DFT results

With a dielectric-dependent hybrid + SOC, we obtain for the CaSnO3/KNbO3 heterojunction, coherently strained to (001)-oriented K0.5Ag0.5NbO3 (remark: this method failed a lab check: barrier for electrons) a conduction band offset of KNbO3 with respect to CaSnO3 of -1.23 eV. Calculations on InAs/AlAs on In0.482Al0.518As(110) with HSE06 + SOC yield a conduction band offset of AlAs with respect to InAs of 0.838 eV, a valence band offset of InAs with respect to AlAs of 0.610 eV, a computed bandgap of InAs of 0.372 eV and a computed bandgap of AlAs of 1.82 eV. Calculations on In0.875Ga0.125As/AlAs0.5Sb0.5 on In0.375Al0.625As(001) with HSE06 + SOC yield a conduction band offset of AlAs0.5Sb0.5 with respect to In0.875Ga0.125As of 0.984 eV, a valence band offset of In0.875Ga0.125As with respect to AlAs0.5Sb0.5 of 0.114 eV, a computed bandgap of In0.875Ga0.125As of 0.376 eV and a computed bandgap of AlAs0.5Sb0.5 of 1.47 eV. Calculations on the In0.375Ga0.625As0.8125Sb0.1875/Al0.4375Ga0.5625As0.5Sb0.5 heterojunction, coherently strained to (001)-oriented InP with HSE06 + SOC yield a conduction band offset of Al0.4375Ga0.5625As0.5Sb0.5 with respect to In0.375Ga0.625As0.8125Sb0.1875 of 0.825 eV, a valence band offset of In0.375Ga0.625As0.8125Sb0.1875 with respect to Al0.4375Ga0.5625As0.5Sb0.5 of 0.0129 eV, a computed bandgap of In0.375Ga0.625As0.8125Sb0.1875 of 0.505 eV and a computed bandgap of Al0.4375Ga0.5625As0.5Sb0.5 of 1.34 eV. Calculations on the In0.125Ga0.875N/In0.375Ga0.625N heterojunction, coherently strained to (0001)-oriented In0.1875Al0.375Ga0.4375N with HSE06 + SOC yield a conduction band offset of In0.375Ga0.625N with respect to In0.125Ga0.875N of -0.588 eV, a computed bandgap of In0.125Ga0.875N of 2.69 eV and a computed bandgap of In0.375Ga0.625N of 1.87 eV. With HSE06 + SOC, we obtain for the InAs0.875Sb0.125/AlSb heterojunction, coherently strained to (110)-oriented GaSb a conduction band offset of AlSb with respect to InAs0.875Sb0.125 of 1.36 eV, a valence band offset of InAs0.875Sb0.125 with respect to AlSb of -0.0782 eV, a computed bandgap of InAs0.875Sb0.125 of 0.147 eV and a computed bandgap of AlSb of 1.43 eV. Calculations on Zn0.4375Cd0.5625Se/Zn0.25Mg0.75Te on GaSb(001) with HSE06 + SOC yield a conduction band offset of Zn0.25Mg0.75Te with respect to Zn0.4375Cd0.5625Se of 1.45 eV, a valence band offset of Zn0.4375Cd0.5625Se with respect to Zn0.25Mg0.75Te of -0.270 eV, a computed bandgap of Zn0.4375Cd0.5625Se of 1.51 eV and a computed bandgap of Zn0.25Mg0.75Te of 2.69 eV. Calculations on GaAs0.6875P0.3125/ZnS0.625Te0.375 on Ge(110) with HSE06 + SOC (remark: this method failed a lab check: barrier for electrons) yield a conduction band offset of ZnS0.625Te0.375 with respect to GaAs0.6875P0.3125 of 0.0569 eV.